According to DFT (r2SCAN), the (100) surface of Hf3Ge2 (space group P4/mbm) (10.6 Å film) (remark: doubtful: it includes the strain energy of another functional's geometry) has a surface energy per unit area of 2.3 J/m^2.
At the DFT (PBEsol) level, a (110)-oriented surface of orthorhombic tridymite (silicon(IV) oxide) (space group C2221, No. 20) (slab thickness = 4.4 Å) shows a surface energy per unit area of 0.6 J/m^2. Measurements on SiO2 (amorphous) find a mean surface energy of 0.259 J/m² (296 K, surface enthalpy, dried precipitated silica gel, heat of solution calorimetry).